Simulation summary

According to r2SCAN, HfTa$_{2}$C (Cmmm) (uniaxial [100] strain of +3%) has a density of states within about 0.2 eV of the Fermi level of 0.483 states/eV per atom, a mean Fermi velocity of 4.670 10⁵ m/s, an energy relative to the unstrained cell of 13.08 meV/atom and a uniaxial stress, positive in tension of 8.646 GPa.

According to r²SCAN+rVV10, MoNbSe$_{2}$Te$_{2}$ (P3m1) has a density of states within about 0.2 eV of the Fermi level of 0.536 states/eV per atom.

At the LDA level, TaNbGaC (Pm) shows a density of states within about 0.2 eV of the Fermi level of 0.351 states/eV per atom.

At the PBEsol+SOC level, USeAs (P4/nmm) shows a density of states within about 0.2 eV of the Fermi level of 1.478 states/eV per atom, a largest spin moment on one atom of 1.649 μB and a largest orbital moment on one atom, in size of 2.188 μB. Experimentally, it has an ordered moment of 1.36 μB (for U, neutron diffraction).

At the rVV10 level, CrRuTe (Cmcm) (at p = 4 GPa) shows a density of states within about 0.2 eV of the Fermi level of 1.125 states/eV per atom.

According to PBEsol+D3(BJ), rhombohedral phosphorus (uniaxial [1$\bar{1}$00] strain of -1%) has a density of states within about 0.2 eV of the Fermi level of 0.195 states/eV per atom and a mean Fermi velocity of 6.353 10⁵ m/s.

According to PBEsol, La2Pd2Tl (P4/mbm) (remark: doubtful) has a density of states within about 0.2 eV of the Fermi level of 0.557 states/eV per atom.

At the PBEsol level, Na$_{4}$SnP$_{2}$ (R$\bar{3}$m) shows a density of states within about 0.2 eV of the Fermi level of 0.426 states/eV per atom.

According to HISS+SOC, LaAu$_{2}$Li$_{2}$ (I4/mmm) (under biaxial strain of +1.6% in the (001) plane, other dimensions fixed) has a density of states within about 0.2 eV of the Fermi level of 0.406 states/eV per atom.

According to LDA, FeNi5 (Pmmm) (+3.38% shear strain between [001] and [010]) has a density of states within about 0.2 eV of the Fermi level of 1.180 states/eV per atom, a spin polarisation near the Fermi level of -69.04 % and a largest spin moment on one atom of 2.633 μB.

At the LDA level, Mn$_{2}$IrNi$_{3}$Ga$_{2}$ (P$\bar{4}$m2) shows a density of states within about 0.2 eV of the Fermi level of 0.651 states/eV per atom, a spin polarisation near the Fermi level of 30.94 %, a shear modulus (Hill average) of 78.22 GPa, a Young's modulus (Hill average) of 209.3 GPa, an elastic constant C11 of 288.1 GPa and an elastic constant C12 of 144.6 GPa.

At the LAK level, Ni$_{8}$N (Fm$\bar{3}$m) (uniaxial [001] strain of +1.5%) shows a density of states within about 0.2 eV of the Fermi level of 0.987 states/eV per atom, a spin polarisation near the Fermi level of -72.78 % and a largest spin moment on one atom of 0.851 μB.

At the PBEsol level, Co$_{2}$NiO$_{3}$ (P$\bar{3}$m1) (remark: not the ground state) shows a density of states within about 0.2 eV of the Fermi level of 1.290 states/eV per atom, a spin polarisation near the Fermi level of -49.54 % and a largest spin moment on one atom of 2.201 μB.

At the mTASK level, ordered BaIn$_{2.5}$Al$_{1.5}$ (P$\bar{4}$m2) (at p = 0.5 GPa) (remark: doubtful) shows a density of states within about 0.2 eV of the Fermi level of 0.226 states/eV per atom.

According to SG4, Ni2PtCu4Al3 (P3m1) (at 8 GPa) has a density of states within about 0.2 eV of the Fermi level of 0.389 states/eV per atom.

According to r2SCAN, dititanium oxide (P4$_{2}$/mnm) (constrained to the Zr$_{2}$O lattice) has a density of states within about 0.2 eV of the Fermi level of 0.893 states/eV per atom.